Simulation summary

crystal; method; remark; result
glassy HfO2-doped In2O3 (19.8 mol% HfO2); r2SCAN+rVV10; a learned potential made the glass; "dens. 7.094 g/cm^3; Young's modulus 108.316 GPa; average cation coordination number 5.689; mean bond length 2.150 Å; energy of formation from the elements -2.017 eV/atom"
glassy In2O3-MgO-Ga2O3-ZnO (36.4 mol% MgO, 15.2 mol% Ga2O3 and 12.1 mol% ZnO, balance In2O3); r2SCAN+rVV10; a learned potential made the glass; "dens. 5.769 g/cm^3; Young's modulus 112.749 GPa; average cation coordination number 5.020; mean bond length 2.065 Å; energy of formation from the elements -2.038 eV/atom"
amorphous Hf44Zr32Al16Ta8 oxide; r2SCAN+rVV10; a learned potential made the glass; mass density ρm 7.29 g/cm^3
amorphous Si74P26 oxide; r2SCAN+rVV10; "a learned potential made the glass; the cells have voids"; mass density ρm 2.30 g/cm^3
glassy Se57Si33Te10; r2SCAN+rVV10; a learned potential made the glass; "dens. 3.414 g/cm^3; Young's modulus 13.638 GPa; mean coordination number ⟨r⟩ 2.667; mean bond length 2.328 Å; energy of formation from the elements -0.333 eV/atom"
glassy HfO2-Nb2O5-La2O3-TiO2 (13.9 mol% Nb2O5, 12.7 mol% La2O3 and 12.7 mol% TiO2, balance HfO2); r2SCAN+rVV10; a learned potential made the glass; mass density ρm 7.20 g/cm^3
glassy Al2O3-doped SnO2 (19.8 mol% Al2O3); r2SCAN+rVV10; a learned potential made the glass; mass density ρm 5.83 g/cm^3
melt-quenched amorphous W73Si27; DFT (r2SCAN); a learned potential made the glass; "dens. 15.408 g/cm^3; mean coordination number ⟨r⟩ 12.343; mean bond length 2.800 Å; energy of formation from the elements 0.167 eV/atom"